{"compound": "cubic ordered In0.25Al0.75P", "space_group": "P-43m", "system": "substitutional W on the Al site (WAl), ordered alloy", "method": "r²SCAN with HSE06 band edges", "zero phonon line (hole capture at charge 0) [eV]": 1.57, "relaxation energy (hole capture at charge 0) [eV]": 0.18, "mean phonon energy (hole capture at charge 0) [meV]": 40, "lower bound on the Huang Rhys factor (hole capture at charge 0)": 4.4, "classical barrier to nonradiative capture (hole capture at charge 0) [eV]": 2.76, "emission width at 300 K (hole capture at charge 0) [eV]": 0.25}
{"compound": "theta-alumina", "system": "substitutional Hf on the Al site next to an Al monovacancy (HfAl–VAl), charge 0, spin 1, on the Al site with 4 O at a mean 1.77 Å and the Al site with 4 O at a mean 1.77 Å, about Cs symmetry, nucleus: Hf with 6 O at 1.83 to 2.28 Å, part of the defect, 3.36 Å from the atom with the most spin", "method": "DD-PBE0 on HSE06 geometries", "remark": "the ground state is unsure; the isotropic part lacks core polarization", "isotropic ¹⁷⁷Hf hyperfine coupling a [MHz]": 0.01, "axial ¹⁷⁷Hf hyperfine coupling b (A∥ = a + 2b) [MHz]": 0.04}
{"compound": "a-GaZnO (Ga:Zn = 2:1)", "system": "13 O atoms (those within 4 Å of the defect) at an O vacancy (charge +2; the missing O was bonded to 2 Ga and 1 Zn; nearest metals Ga at 2.1 Å, Zn at 2.1 Å, Ga at 2.5 Å, Zn at 2.8 Å and Ga at 3.1 Å)", "method": "DFT (r2SCAN)", "remark": "not checked against measurements; a learned potential made the glass; includes a lasting rearrangement of the glass; without the cell's charged background, about 0.2 eV higher per unit of positive charge", "mean initial-state O 1s binding-energy shift (relative to the same atoms without the defect) [eV]": 0.14}
{"compound": "Tl-doped GaP (F-43m, 7.7×10²⁰ cm⁻³, 3.12% of Ga sites substituted)", "system": "periodic charge-neutral doping, pristine r2SCAN lattice constants, SOC not included", "method": "LAK on r²SCAN geometries", "remark": "not checked against measurements", "shift of the valence band edge on doping (aligned at the host's cores) [eV]": 0.040, "spectral weight kept by the valence band edge [%]": 97, "share of the valence band edge on Tl [%]": 1.8, "shift of the conduction band edge on doping (aligned at the host's cores) [eV]": -0.004, "spectral weight kept by the conduction band edge [%]": 96, "share of the conduction band edge on Tl [%]": 4.4}
{"compound": "non-polar orthorhombic HfO2 (space group Pbcn) doped with 6.25 cat.% Ti", "system": "coherent with the (001) plane of the polar phase at +2% biaxial strain, in its own most stable orientation, one SQS supercell (Hf30Ti2O64)", "method": "r²SCAN+rVV10", "volume per cation site [Å³]": 37.37, "mean in-plane stress (positive if tensile) [GPa]": 12.4}
{"compound": "(101)-oriented alpha-cristobalite SiO2 with 4.9 Q3 Si-OH surface sites per nm²", "system": "band of the Si-O stretch of O bonded to Hf and Si (mixed with the Hf-O stretch of O bonded to Hf and Si; one mode per cell) at the reacting site before the step O-HfCl3* + O → O-HfOCl2* + Cl (earlier: HfCl4 binds at O-H and loses Cl as HCl), 1.6 nm² supercell", "method": "rev-vdW-DF2", "remark": "such values missed their lab check in r2SCAN+rVV10", "harmonic wavenumber [cm-1]": 998}
{"compound": "cubic ordered Ga0.875Al0.125As", "space_group": "F-43m", "system": "substitutional Cr on the Ga site (CrGa), ordered compound, not a random alloy, Wyckoff site 4a, 4 × As at d_avg = 2.46 Å", "method": "DD-RSH-CAM", "remark": "this charge state isn't settled", "distance from the Cr atom to its nearest neighbour, As (charge +1) [Å]": 2.48, "displacement of the Cr atom from the lattice site (charge +1) [Å]": 0.11, "distance from the Cr atom to its nearest neighbour, As (charge 0) [Å]": 2.47, "displacement of the Cr atom from the lattice site (charge 0) [Å]": 0.04, "distance from the Cr atom to its nearest neighbour, As (charge -1) [Å]": 2.49, "displacement of the Cr atom from the lattice site (charge -1) [Å]": 0.04}
{"compound": "neutral aqueous hydrolysis of Si(GeH3)3–OH (a cluster mimicking SiGe) at the Si–O bond", "system": "associative mechanism, in pure water, 3 extra water molecules treated explicitly", "method": "PBE0-D3(BJ)/SMD//B3LYP-D4", "remark": "this method missed its lab check", "Gibbs energy of the reactant complex relative to the separated reactants (25 °C) [kJ/mol]": 8.5, "Gibbs energy of the intermediate relative to the separated reactants (adduct, 25 °C) [kJ/mol]": 79.2, "Gibbs energy of the product complex relative to the separated reactants (25 °C) [kJ/mol]": 6.5}
{"compound": "As-vacancy defect close to the Al2O3-on-GaAs(001) interface (GaAs termination: Ga)", "system": "1.7 Å into the GaAs from interface 1, the upper cation-terminated (001) face of GaAs against Al2O3, site bonded to 4 Ga", "method": "HISS", "remark": "one site in one model; one charge is only metastable; the defect moves or rebonds away from this site; includes a wider rearrangement of the stack; not converged with the cell's size; the same calculation in HSE06 missed its lab check", "transition level above valence band of GaAs (+3/+2) [eV]": -0.42, "transition level above valence band of GaAs (-1/-2) [eV]": 1.76}
{"compound": "monoclinic hafnium oxide", "system": "substitutional Sn on the Hf site next to Cu at an interstitial site (Sn_Hf–Cu_i), in the q = +3 charge state", "method": "DFT (r2SCAN)", "remark": "such values missed their lab check", "initial-state O 1s binding-energy shift from the perfect crystal (one atom 3.1 Å from the defect's centre, the lower in value of 2 sorts there) [eV]": 0.65, "initial-state O 1s binding-energy shift from the perfect crystal (one atom 3.1 Å from the defect's centre, the higher in value of 2 sorts there) [eV]": 0.75, "initial-state O 1s binding-energy shift from the perfect crystal (one atom 3.4 Å from the defect's centre) [eV]": 0.66, "initial-state O 1s binding-energy shift from the perfect crystal (one atom 3.5 Å from the defect's centre) [eV]": 0.82, "initial-state O 1s binding-energy shift from the perfect crystal (one atom 3.6 Å from the defect's centre) [eV]": 1.94, "initial-state O 1s binding-energy shift from the perfect crystal (one atom 3.7 Å from the defect's centre) [eV]": 0.71}
{"compound": "amorphous phase of In-Ga-Zn-O with 1:2:1 cation stoichiometry", "system": "O atom (bonded to 2 In, 1 Ga and 1 Zn; 2.27 Å from the defect) at an O vacancy with one H 2.3 Å away (charge -1; as H on metal; the missing O was bonded to 1 In, 2 Ga and 1 Zn; the metals nearest to the vacant site are Ga at 1.6 Å, In at 1.7 Å, Ga at 2.5 Å, Zn at 2.6 Å and In at 3.7 Å)", "method": "HSE06 on r²SCAN geometries", "remark": "such values missed their lab check; a learned potential made the glass; metals trap two of the electrons, and in HSE06 such forms are almost never as stable as charge +1", "quadrupole coupling C_Q of ¹⁷O [MHz]": -3.59}
{"compound": "Al(111) clean surface", "system": "reaction Ta(NMe2)5 → Ta(NMe2)4* + NMe2* (dissociative adsorption), surface cell area 1.10 nm²", "method": "r²SCAN+rVV10", "remark": "not checked against measurements", "adsorption energy before reaction (negative if bound) [eV]": -0.82, "reaction energy (from the separated reactants to the product, at the best site found) [eV]": -0.60}